DFT results

Zn2In3, (100) film, about 11 Å thick | optB86b-vdW | DOS near EF (about ±0.2 eV) 0.451 states/eV per atom
Ag1 In8 [I4/mmm, No. 139] | DFT (PBEsol) | DOS near EF (about ±0.2 eV) 0.440 states/eV per atom